cubic La4AuAl12 (Im-3m, #229)
functional: DFT-r2SCAN
electrons per atom (filled shells, Al 3p): 2.0
band centre from the Fermi level (filled shells, Al 3p): -3.13 eV

triclinic Sr2P2TeO9 (P-1, #2)
functional: DFT-r2SCAN
elastic constant (C11): 115 GPa
elastic constant (C12): 26.0 GPa
elastic constant (C13): 39.6 GPa
elastic constant (C22): 135 GPa
elastic constant (C23): 36.6 GPa
elastic constant (C33): 88.0 GPa

Ba6AgAu3 (P21/m)
functional: DFT-r2SCAN
nearest neighbours (Ba–Au): 3.24 Å
nearest neighbours (Ba–Ag): 3.52 Å

monoclinic Y5Al (C2/m, #12)
functional: DFT-r2SCAN
elastic constant (C44): 42.4 GPa
elastic constant (C55): 24.4 GPa
elastic constant (C66): 38.1 GPa
elastic constant (C15): -6.7 GPa
elastic constant (C25): -6.2 GPa
elastic constant (C35): 11.3 GPa